First-principles data

* Σ9 (221)[1-10] symmetric tilt grain boundary in diamond-cubic Ge: HSE (remark: from thin grains and few k-points, so it can be tenths of an eV off) computed bandgap 1.05 eV, highest filled level measured from the bulk valence band maximum -0.10 eV, lowest empty level relative to the bulk CBM 0.23 eV
* CH3F* → CH3* + F* on the Si-terminated CoSi2(111) surface: harmonic transition-state theory on rev-vdW-DF2 (remark: this method missed its lab check on barriers; only an estimate, as no saddle converged) log10 of the forward rate coefficient in s⁻¹ at 200 °C 8.7, log10 of the forward rate coefficient in s⁻¹ at 300 °C 9.4, log10 of the forward rate coefficient in s⁻¹ at 400 °C 10.0, lg(k_rev/s⁻¹) at 300 °C, site-normalised, unit coverages -5.6, log10 of the reaction probability per incident gas molecule at 300 °C -3.0
* inward diffusion of C at the Ir(111) surface, 1.7 C atoms/nm², from its most stable site up to 2.15 Å deep to that 2.15 to 4.3 Å deep: RPBE + harmonic transition-state theory on rescaled rev-vdW-DF2 geometries and vibrations rate constant at 200 °C expressed as log₁₀(k/s⁻¹) -17.6, rate constant at 300 °C expressed as log₁₀(k/s⁻¹) -12.3, rate constant at 400 °C expressed as log₁₀(k/s⁻¹) -8.6
* 3C-SiC (F-43m), vacancy of C next to a vacancy of C, 3C polytype, charge +1, spin 1/2, about Cs symmetry, nucleus: Si with 4 C at 1.88 to 1.89 Å, 3.05 Å from the atom with the most spin, mean of 2 alike: PBEsol on HSE06 geometries local spin population from Voronoi analysis 0.013 electrons
* gas-phase dissociative ionization e⁻ + ZrCp(NMe2) → ZrCp⁺ + NMe2 + 2 e⁻: ωB97M-V//ωB97X-D3(BJ) (remark: not checked against measurements) 0 K thermochemical limit for the reaction 9.16 eV
* gaseous CH3C≡CH, name: propyne: r2SCAN-D4//ωB97X-D3(BJ) adiabatic IE 9.87 eV
* the reaction 3/2 [RhCl(CO)2]2(g) + 11/2 SiH4(g) → Rh3Si4(s) + 3/2 SiCl2(g) + 6 CO(g) + 11 H2(g): RPBE//rev-vdW-DF2 (remark: this method missed its lab check, putting depositions too far uphill) electronic energy change of the reaction, ΔE 0.05 eV, free energy of reaction, ΔGr, at 200 °C and a partial pressure of 1 bar for each gas -7.41 eV, free energy of reaction, ΔGr, at 300 °C and a partial pressure of 1 bar for each gas -8.81 eV, free energy of reaction, ΔGr, at 400 °C and a partial pressure of 1 bar for each gas -10.22 eV
* methylated amorphous SiO2 model of SiOCH (2.8 × 10¹⁴ Si-CH3/cm², 1.4 × 10¹⁴ OH/cm²) following chemisorption by O-H* + MoOF4 → O-MoOF3* + HF, reaction MoOF3* + H2 → MoHF3(OH)*, 1.45 nm² cell, gas at 10 Pa: transition-state theory on rev-vdW-DF2//r2SCAN+rVV10 (remark: not checked against measurements; one patch of a glass that a learned potential made; the adsorbed and transition states count from slightly different forms of the surface; the product can fall back, so it assumes a further step that takes 1 s; the reference surface relaxed to a lower form; the slab may have a lower form; with estimated vibrations) log10 of the net rate per site in s⁻¹ at 150 °C, for this reaction in the absence of competing ones -25.5, log10 of the net rate per site in s⁻¹ at 250 °C, for this reaction in the absence of competing ones -22.9, log10 of the net rate per site in s⁻¹ at 350 °C, for this reaction in the absence of competing ones -21.1, log10 of the net rate per site in s⁻¹ at 450 °C, for this reaction in the absence of competing ones -19.8
* (110) face of molybdenum with a half monolayer of atomic oxygen adsorbed in threefold hollow positions (2×1 periodicity), HfCl4 adsorbed, 1.12 nm² cell: transition-state theory on rev-vdW-DF2//r2SCAN+rVV10 (remark: not checked against measurements) Arrhenius parameter Ea of molecular desorption at 250 °C 1.94 eV, log10 of the molecular desorption rate constant in s⁻¹ at 150 °C -6.4, log10 of the molecular desorption rate constant in s⁻¹ at 250 °C -2.0, log10 of the molecular desorption rate constant in s⁻¹ at 350 °C 1.0, log10 of the molecular desorption rate constant in s⁻¹ at 450 °C 3.2
* gas-phase reaction Cu(acac)(PEt3) → Cu(acac) + PEt3, acac: acetylacetonato: PBE0-D3(BJ) (remark: this method missed its lab check) BDE at 298 K 189.1 kJ mol⁻¹, molar reaction entropy Δ_rS_m at 298 K and 1 bar 160 J/(mol K)
* parallel bilayer of boron phosphide on WS2 in AbA Ab stacking, sites lettered from the bottom, anions in capitals, strained to a common lattice: optB86b-vdW (remark: not checked against measurements; sensitive to the choice of valence shells) energy relative to AbA Bc stacking 44.77 meV per unit cell, interlayer distance between facing atomic planes 3.612 Å
* gas-phase dissociation In(allyl)3 → In(allyl)2 + allyl: B2GP-PLYP-D3(BJ)//ωB97X-D3(BJ) (remark: not checked against measurements) bond dissociation energy at 0 K 1.90 eV
* nitrogen vacancy near the Si3N4/Si(001) interface, 0.1 Å into the Si from interface 1, total charge +2, reaction: H in the N vacancy → the vacancy + H on a nearby anion: HSE06 + transition-state theory with a kT/h prefactor (remark: one path at one site in one model; not checked against measurements) order of magnitude, log10(k/s⁻¹), of the forward rate with zero-point vibrational energy correction at 125 °C -16.4, order of magnitude, log10(k/s⁻¹), of the forward rate with zero-point vibrational energy correction at 400 °C -4.2
* the reaction Al(CH3CH(CH2)CH3)(CH3CH(CH3)O)* → Al(CH3CH(CH3)O)* + CH3CH(CH2)CH3* on Al-terminated Al3Ti(110): r2SCAN+rVV10//rev-vdW-DF2 (remark: the same calculation in rev-vdW-DF2 missed its lab check) ETS − EIS, with the adsorbed reactant as initial state 1.11 eV
* an O vacancy with added N near the interface of amorphous HfO2 on amorphous In2O3, 5.4 Å into the amorphous HfO2 from interface 1: HISS (remark: one site in one model; a nearby site is lower; a lower state of another sort isn't counted; a lower structure may be missing; the defect moves or rebonds away from this site; an unsure charge correction; not checked against measurements) E_reaction (passivation, N2 reservoir) at EF = E_midgap of amorphous In2O3, negative for exothermic 0.29 eV, ΔE of the reaction defect + NH3 → passivated defect + 3/2 H2 at EF = midgap of amorphous In2O3 (ΔE < 0 exothermic) 1.51 eV
* bare Cu(111), reaction FC6H4NH2 → C6H5FN* + H* (by N-H scission), 0.88 nm² cell, gas at 10 Pa: transition-state theory on optB88-vdW//r2SCAN+rVV10 (remark: r2SCAN+rVV10 missed its lab check on sticking probabilities) Arrhenius activation energy Ea with the adsorbed state as initial state, T = 250 °C 1.47 eV, log k (base 10, k in s⁻¹) for the surface reaction from the adsorbed state at 250 °C -1.1, log10(k_−1/s⁻¹) for the reverse step at 250 °C 4.1, log10 of the reactive sticking probability at 250 °C -10.0
* bare W(110), reaction HfCp2Me2 → Hf(C5H5)2Me* + Me* (HfCp2Me2 = bis(cyclopentadienyl)dimethylhafnium) at a full inhibitor layer of butylphosphonic acid (bound by BuPO3H2 → PC4H10O3* + ½ H2; 5.4 per nm²), less one molecule per cell,, 1.48 nm² cell: r2SCAN+rVV10 (remark: not checked against measurements; from a constrained structure, not a true saddle; its electronic state is in doubt; the inhibitors move aside, over an unknown barrier; the reference layer relaxed to a lower form) Ea from the adsorbed state 6.05 eV
* clean AlN(11-20), neutral P atom on N's site, 1.07 nm² cell: RPBE//r2SCAN+rVV10 (remark: r2SCAN+rVV10 missed its lab check) segregation energy from the fifth atomic layer to the top atomic layer (negative if favourable) -3.34 eV, segregation energy from the fifth atomic layer to the second atomic layer (negative if favourable) -0.49 eV, segregation energy from the fifth atomic layer to the third atomic layer (negative if favourable) -0.34 eV, segregation energy from the fifth atomic layer to the fourth atomic layer (negative if favourable) -0.04 eV
* CH3N(C)CH3 adsorbate on Ru(0001): r2SCAN+rVV10//rev-vdW-DF2 (remark: the same calculation in rev-vdW-DF2 missed its lab check) E_f [CH4(g)/NH3(g)/H2(g) reference] 2.09 eV
* NiAl (Pm-3m), Br trapped at a vacancy of Al, Br next to 8 Ni and 6 Al, including the vacancy's formation, Br taken from Br2 gas, removed Al referred to the pure element: r2SCAN+rVV10 on rescaled r2SCAN geometries (remark: not checked against measurements) solution energy without ZPE correction 4.38 eV, impurity solution energy after r2SCAN zero-point correction 4.39 eV
* amorphous 1:3:2 indium-gallium-zinc oxide, O atom (bonded to 3 Ga; 3.09 Å from the defect) at interstitial H (charge +1; as a hydroxyl; nearest metals Ga at 2.3 Å, Zn at 2.4 Å, Ga at 3.3 Å, Zn at 3.3 Å and Zn at 3.4 Å): LAK on r2SCAN geometries (remark: such values missed their lab check; a learned potential made the glass) oxygen-17 quadrupolar coupling C_Q 5.33 MHz
* the reaction CH3C(N)NH* → CH3C(N)N* + H* on Al/Co-terminated CoAl(110): rev-vdW-DF2 d(N–H) at the transition state for the bond being cleaved 1.39 Å, absolute value of the transition-state imaginary frequency, frozen slab 1027 cm^-1, q_Bader(ads) at the TS -1.95 e, ZPE(TS) − ZPE(reactant state) -0.19 eV
* gas-phase dissociation Te(OH)(OMe) → Te(OMe) + OH: B2GP-PLYP-D3(BJ)//ωB97X-D3(BJ) (remark: not checked against measurements) bond dissociation energy at 0 K 2.81 eV
* low-density a-InGaZnO4 (ρ = 5.24 g/cm³), O atom (bonded to 2 In and 1 Ga; 3.50 Å from the defect) at an O vacancy (charge 0; the missing O was bonded to 3 In and 1 Zn; nearest metals In at 1.5 Å, In at 2.0 Å, Zn at 2.8 Å, In at 2.8 Å and In at 3.3 Å): LAK on r2SCAN geometries (remark: such values missed their lab check; a learned potential made the glass) oxygen-17 quadrupolar coupling C_Q 4.86 MHz
* an isolated pair of neutral Cd and Tl atoms, lowest electronic state found, relative to the separate atoms: scalar-relativistic LDA (remark: not checked against measurements) V(r = 0.9 Å) 512.2 eV, V(r = 1 Å) 326.9 eV, V(r = 1.1 Å) 212.5 eV
* isolated neutral V–Te diatomic system, lowest electronic state found, head-on collision, by centre-of-mass energy: scalar-relativistic Hartree-Fock (remark: not checked against measurements) r_min(E = 1000 eV) 0.614 Å, r_min(E = 3000 eV) 0.4311 Å
* gas-phase ion-pair formation e⁻ + MoEtCl4 → MoEtCl3⁺ (rearranged) + Cl⁻ + e⁻: r2SCAN-D4//ωB97X-D3(BJ) (remark: not checked against measurements) 0 K thermochemical limit for the reaction 6.73 eV
* gaseous IrO2(OH)2, name: dihydroxodioxoiridium: binary-encounter-Bethe (BEB) theory on Hartree-Fock orbitals with an ωB97M-V threshold (remark: not checked against measurements; its ionization threshold is unsure; Hartree-Fock's electronic state may differ from DFT's) ionization rate constant Kiz for Maxwellian electrons at Te = 2 eV 8.7e-17 m³/s, ionization rate constant Kiz for Maxwellian electrons at Te = 3 eV 8.8e-16 m³/s, ionization rate constant Kiz for Maxwellian electrons at Te = 5 eV 7.4e-15 m³/s, ionization rate constant Kiz for Maxwellian electrons at Te = 10 eV 4.9e-14 m³/s
* argutite (germanium dioxide), interstitial As: HSE (remark: a lower state may be missing; the guest may have taken a host atom's site; this method missed its lab check) most positive stable charge state 5 e
* Mg2Ir5SiB2 (P4/mbm), r2SCAN structure: HSE product of bulk resistivity and electron mean free path for current along a, with constant mean free path 37.1 ×10⁻¹⁶ Ω m², ρ₀λ product along c (constant mean free path approximation) 16.7 ×10⁻¹⁶ Ω m², constant-mean-free-path ρλ (harmonic mean over the three principal axes) 26.3 ×10⁻¹⁶ Ω m²
* Al3Y (P63/mmc): r2SCAN + defect scattering theory (remark: not checked against measurements; this defect holds the excess only above a site fraction of about 9e-10 at 400 °C) ρ0 per at.% excess Y (dilute limit, Y_Al antisites) 44.7 μΩ·cm
* gaseous YI2, name: yttrium diiodide: binary-encounter-Bethe (BEB) theory on Hartree-Fock orbitals with an ωB97M-V threshold (remark: not checked against measurements; Hartree-Fock's electronic state may differ from DFT's) peak electron-impact total ionization cross section (TICS) 15.7 Å², electron energy at the ionization cross section maximum 52 eV